Crystal; Space group; System; Theory; Remark; Result
SiMe3Cl adsorbed on bare θ-TaN(0001), ending in Ta; -; 1.12 intact molecules per nm²; r²SCAN+rVV10; "the surface is metastable, as it has a lower form; at best metastable, as a reacted form is lower in r2SCAN+rVV10"; "shortest bond length between an Cl atom of the adsorbate and an Ta atom of the surface 2.56 Å; maximum adsorption-induced Si–Cl bond length change 0.199 Å; maximum adsorption-induced Si–C bond length change -0.020 Å"
adsorbate-free Si(001)-(2×1); -; neutral As atom on Si's site, surface cell area 2.36 nm²; rev-vdW-DF2//r²SCAN+rVV10; r2SCAN+rVV10 missed its lab check; energy change on moving the atom from the ninth to the sixth layer -0.11 eV
reaction HBr* → Br* + H* on Si/Ti-terminated C54-TiSi2(131) (axes a < b < c); -; -; optB88-vdW//rev-vdW-DF2; not checked against measurements; ΔE_rxn (species adsorbed separately) -2.17 eV
Cl-covered Si₀.₇₅Ge₀.₂₅(001) 2×1 surface, epitaxially strained by −1.0% to match Si; -; reaction SiCl2(g) + Cl* → SiCl3* (insertion in a surface bond) at a surface Si atom, surface cell area 2.36 nm²; r²SCAN+rVV10; one random arrangement of the alloy; "transition-state interatomic distance of the Si–Si bond made in the reaction 2.74 Å; d(Si–Cl) at the TS (bond formed) 2.51 Å; TS bond length of the Si–Cl bond that is cleaved 2.20 Å; lower bound on ν_imag at the transition state 78 cm^-1"
amorphous In-Ga-Zn-O (In:Ga:Zn = 1:2:1); -; O atom (bonded to 2 In, 1 Ga and 1 Zn at 1.99 to 2.20 Å), pristine, quenched model 1; r²SCAN; "such values missed their lab check; a learned potential made the glass"; "C_Q(¹⁷O) -2.52 MHz; ηQ 0.35"
4H-SiC; P63mc; Ni on Si's site, 4H polytype, charge -1, spin 3/2, on the hexagonal site of Si, about C3v symmetry, nucleus: Si with 4 C at 1.88 to 1.89 Å, 6.17 Å from the atom with the most spin, mean of 3 alike; DD-PBE0 on HSE06 geometries; -; Voronoi spin population of the atom 0.003 electrons
gas-phase reaction YEtCl2 → YCl2 + Et; -; -; a collision-limit estimate on ωB97M(2)//PBE0-D3(BJ); not checked against measurements; "upper-bound log10 k(p→∞) at 200 °C, with k in s⁻¹ -10.6; upper-bound log10 k(p→∞) at 300 °C, with k in s⁻¹ -5.4; upper-bound log10 k(p→∞) at 400 °C, with k in s⁻¹ -1.8"
amorphous In-Zn oxide (In:Zn = 1:5); -; "Zn atom (bonded to 4 O; 3.19 Å from the defect) at an O vacancy holding one H (charge +1; as H on metal; the missing O was bonded to 1 In and 3 Zn; nearest metals Zn at 1.9 Å, Zn at 2.0 Å, In at 2.4 Å, Zn at 2.8 Å and Zn at 3.1 Å)"; r²SCAN; "such values missed their lab check; a learned potential made the glass"; "⁶⁷Zn quadrupolar coupling constant C_Q 16.0 MHz; ηQ 0.78"
strontium–indium neutral-atom pair in isolation; -; lowest state found, referenced to the free atoms; scalar-relativistic Hartree-Fock; not checked against measurements; "E_int at R = 2.2 Å 4.096 eV; E_int at R = 2.4 Å 2.129 eV; E_int at R = 2.6 Å 1.032 eV; E_int at R = 2.8 Å 0.465 eV"
amorphous SiO2 with 4.1 OH per nm²; -; reaction O-H* + RuCpEt(CO)2 → O-RuEt(CO)2* + CpH (RuCpEt(CO)2 = dicarbonyl(cyclopentadienyl)(ethyl)ruthenium), 1.45 nm² cell; optB88-vdW//r²SCAN+rVV10; "r2SCAN+rVV10 missed its lab check on barriers; one patch of a glass that a learned potential made; the reference surface relaxed to a lower form; the slab has a lower form"; ETS relative to the separated reactants 0.13 eV
the gas-phase ligand exchange Ir(EtCp)(chd) + AlCl3 → Ir(chd)Cl + Al(EtCp)Cl2; -; chd: 1,3-cyclohexadiene; ωB97X-D3(BJ); -; "length of the reacting Ir–C bond in the first reactant 2.19 Å; MBO(Ir–C) for the reacting bond in the first reactant 2.12; Hirshfeld charge q_Ir in reactant 1 0.15 e; Al–Cl bond length (reacting bond, second reactant) 2.07 Å; MBO of the reacting Al–Cl bond in reactant 2 1.27; Hirshfeld charge of the aluminum atom in the second reactant 0.54 e"
formation of cyclo[C(CHC)CH(O)CCHCHCH]* and H* from cyclo[C(CHC)CH(O)CHCHCHCH]* on the Ru(101̄5) facet; -; -; rev-vdW-DF2; not checked against measurements; ΔE_rxn (species adsorbed separately) 0.48 eV
Pca2_1 ZrO₂ (100) slab in vacuum (6 cation layers); -; yttrium substituted for zirconium in the second cation layer, 2 Y and 1 oxygen vacancy per 51 Å² (1×2) cell, bare surfaces, polar axis along c; r²SCAN on r²SCAN+rVV10 geometries; "not checked against measurements; the doped film is only metastable"; "solution energy relative to bixbyite Y₂O₃ and monoclinic ZrO₂ 0.549 eV per Y; doping-induced shift of the dopant-side vacuum level relative to the far-side vacuum level -0.40 eV"
amorphous InGaZnO4 (cooled at 270 K/ps); -; "Ga atom (bonded to 4 O; 3.71 Å from the defect) at an O vacancy holding one H (charge +1; as H on metal; the missing O was bonded to 2 In and 1 Zn; nearest metals Zn at 1.9 Å, In at 2.1 Å, In at 2.3 Å, Ga at 3.2 Å and Ga at 3.3 Å)"; r²SCAN; "not checked against measurements; a learned potential made the glass; without the cell's charged background, about 0.2 eV higher per unit of positive charge; with the core hole its sign may differ"; "initial-state gallium 1s core-electron binding energy minus its mean value in the film without defects -0.01 eV; Ga 1s BE shift (initial state only, same atom, defective minus pristine) 0.08 eV"
Mo (110), bare; -; reaction BuSH → C4H9S* + H* (BuSH = butanethiol), in-plane cell area 1.12 nm², pressure of the gas 10 Pa; transition-state theory on rev-vdW-DF2//r²SCAN+rVV10; "this method missed its lab check on sticking probabilities; with estimated vibrations"; "activation energy for reaction out of the adsorbed state from the Arrhenius equation at 250 °C 0.13 eV; log10 of the forward rate constant from the adsorbed state (s⁻¹) at 250 °C 11.1; log10 of the backward rate constant (s⁻¹) at 250 °C -4.7; log10 of the reactive uptake coefficient at 250 °C 0.0"
MoO₂F₂ + H₂ → Mo(OH)₂F₂ (addition, gas phase); -; -; PBE0-D3(BJ)//ωB97X-D3(BJ); not checked against measurements; ΔH‡ (298 K, singlet path, vs. separated reactants) 185.1 kJ mol⁻¹